Simulation summary

The (100) surface of D022 VAl3 (I4/mmm) (3.8 Å film) was studied in DFT (PBEsol), where its net magnetic moment μ equals 0.4 μB/atom. Within revPBE, FeRu<sub>3</sub> (Pm-3m) (remark: doubtful) is found to have a net magnetic moment μ of 0.3 μB/atom. A sheet of MnP2SnSe5S was studied in r2SCAN meta-GGA, where its net magnetic moment μ equals 0.5 μB/atom. Within HSE03, Cr2SbBr2I (Pmm2) is found to have a net magnetic moment μ of 1.1 μB/atom. A two-dimensional (2D) nanosheet of V<sub>2</sub>F<sub>3</sub>Br<sub>3</sub> was studied in HSE03, where its net magnetic moment μ equals 0.5 μB/atom. Within r2SCAN meta-GGA, Mn<sub>2</sub>NiPd<sub>3</sub>Ge<sub>3</sub> (Amm2) is found to have a net magnetic moment μ of 0.8 μB/atom. VAsBr (P3m1) was studied in LDA (VWN), where its net magnetic moment μ equals 0.0 μB/atom. Ba2Fe4P3Br3 (Amm2) was studied in DFT (PBEsol), where its net magnetic moment μ equals 0.9 μB/atom. Within optB88-vdW, Fe8Co4Ni3Pd (Pmm2) is found to have a net magnetic moment μ of 1.8 μB/atom. CoNi (R-3m) was studied in AM05, where its net magnetic moment μ equals 1.1 μB/atom. Measurements on CoNi (Fm-3m) find a saturation moment per atom of 1.2 μB (extrapolated to 0 K and infinite field, magnetic induction). A (001) film of Co2Ni2Cu (about 12 Å thick (on the ordered crystal's own axes), with Ru for the outermost Co) was studied in DFT (PBEsol), where its net magnetic moment μ equals 0.6 μB/atom. Within PBE+D3(BJ), a two-dimensional (2D) nanosheet of VSnSe<sub>4</sub> (P2/m) (1L nanosheet) is found to have a net magnetic moment μ of 0.1 μB/atom.